Calculations on nitrogen incorporated in place of oxygen in a low-density amorphous InGaZnO4 network (mass density 5.24 g/cm³) (at an O site originally bonded to Ga at 1.81 Å, Ga at 1.85 Å, Zn at 2.01 Å) with HSE06 (relaxed in HSE06) (remark: a learned potential made the glass; not checked against measurements, and a related check on crystals missed; one site in one model; may include the glass's own relaxation) yield a donor ionization energy (+1/0) of 1.28 eV and a transition level ε(+1/0) measured from the VBM of 1.26 eV.

With DFT-r2SCAN, we obtain for O_i defect in amorphous In-Ga-Zn oxide, cation ratio In:Ga:Zn = 1:3:2 (mean over sites) (remark: a learned potential made the glass; not checked against measurements, and a related check on crystals missed; the RPA puts such levels lower in energy) a transition level ε(0/-2) measured down from the CBM of 1.12 eV.